Simulation summary

PdAg2Zn9 (P-1) by r²SCAN -> Vzz(Pd) -1.93 ×10²¹ V/m², Pd quadrupolar asymmetry parameter ηQ 0.85, magnitude of the Pd quadrupole coupling constant 30.8 MHz, highest Pd NQR frequency 8.35 MHz, Vzz(Ag) 2.02 ×10²¹ V/m², Ag quadrupolar asymmetry parameter ηQ 0.74
CsEr3Se5 (Pnma) by r²SCAN+rVV10 -> Vzz(Cs) -7.26 ×10²¹ V/m², Cs quadrupolar asymmetry parameter ηQ 0.87, magnitude of the Cs quadrupole coupling constant 0.602 MHz, highest Cs NQR frequency 0.119 MHz
Gd4MgRh (F-43m) by r²SCAN -> Vzz(Mg) 0.40 ×10²¹ V/m², Mg quadrupolar asymmetry parameter ηQ 0.09, magnitude of the Mg quadrupole coupling constant 1.92 MHz, highest Mg NQR frequency 0.575 MHz, Vzz(Rh) 10.4 ×10²¹ V/m², Rh quadrupolar asymmetry parameter ηQ 0.07
URuSb2 (P4/nmm) by r²SCAN -> Vzz(Ru) -3.43 ×10²¹ V/m², Ru quadrupolar asymmetry parameter ηQ 0.00, magnitude of the Ru quadrupole coupling constant 38.2 MHz, highest Ru NQR frequency 11.5 MHz
Hf2FeRh (P4/mmm) by r²SCAN -> Vzz(Hf) 1.21 ×10²¹ V/m², Hf quadrupolar asymmetry parameter ηQ 0.53, magnitude of the Hf quadrupole coupling constant 98.7 MHz, highest Hf NQR frequency 20.5 MHz, Vzz(Fe) -1.08 ×10²¹ V/m², Fe quadrupolar asymmetry parameter ηQ 0.00
MgNi2(PO4)2 (C2/c) by r²SCAN+U -> Vzz(Mg) 1.27 ×10²¹ V/m², Mg quadrupolar asymmetry parameter ηQ 0.33, magnitude of the Mg quadrupole coupling constant 6.10 MHz, highest Mg NQR frequency 1.79 MHz
BaSr3Ni (I4mm) by r²SCAN+rVV10 -> Vzz(Ba) -0.38 ×10²¹ V/m², Ba quadrupolar asymmetry parameter ηQ 0.00, magnitude of the Ba quadrupole coupling constant 2.20 MHz, highest Ba NQR frequency 1.10 MHz, Vzz(Ni) 2.20 ×10²¹ V/m², Ni quadrupolar asymmetry parameter ηQ 0.00
K2CeTa5O15 (P4/mbm) by r²SCAN+U -> Vzz(K) 1.68 ×10²¹ V/m², K quadrupolar asymmetry parameter ηQ 0.42, magnitude of the K quadrupole coupling constant 2.45 MHz, highest K NQR frequency 1.26 MHz
Y5Zn2Sn (I4/mcm) by r²SCAN -> Vzz(Zn) -4.09 ×10²¹ V/m², Zn quadrupolar asymmetry parameter ηQ 0.50, magnitude of the Zn quadrupole coupling constant 12.1 MHz, highest Zn NQR frequency 3.47 MHz, Vzz(Sn) -4.73 ×10²¹ V/m², Sn quadrupolar asymmetry parameter ηQ 0.00
Zr5Mn (C2/m) by r²SCAN -> Vzz(Mn) 1.73 ×10²¹ V/m², Mn quadrupolar asymmetry parameter ηQ 0.08, magnitude of the Mn quadrupole coupling constant 13.8 MHz, highest Mn NQR frequency 4.14 MHz
Tl2PtI5 (Fmmm) by r²SCAN+rVV10 -> Vzz(Tl) -14.6 ×10²¹ V/m², Tl quadrupolar asymmetry parameter ηQ 0.44
CaFeRuB2 (I-4m2) by r²SCAN -> Vzz(Ru) 10.8 ×10²¹ V/m², Ru quadrupolar asymmetry parameter ηQ 0.00, magnitude of the Ru quadrupole coupling constant 121 MHz, highest Ru NQR frequency 36.2 MHz, Vzz(B) 1.52 ×10²¹ V/m², B quadrupolar asymmetry parameter ηQ 0.23
C30H24CoN4O14 (P-1) by r²SCAN+rVV10 -> Vzz(Co) -12.7 ×10²¹ V/m², Co quadrupolar asymmetry parameter ηQ 0.54, magnitude of the Co quadrupole coupling constant 129 MHz, highest Co NQR frequency 26.8 MHz
Sr3Al2Ge4 (C2/m) by r²SCAN -> Vzz(Al) 0.39 ×10²¹ V/m², Al quadrupolar asymmetry parameter ηQ 0.39, magnitude of the Al quadrupole coupling constant 1.39 MHz, highest Al NQR frequency 0.404 MHz
Ca2AgGa2 (C2/m) by r²SCAN -> Vzz(Ag) 6.52 ×10²¹ V/m², Ag quadrupolar asymmetry parameter ηQ 0.64
Y4Pd15In (P4/mmm) by r²SCAN -> Vzz(In) -1.60 ×10²¹ V/m², In quadrupolar asymmetry parameter ηQ 0.00, magnitude of the In quadrupole coupling constant 29.9 MHz, highest In NQR frequency 4.98 MHz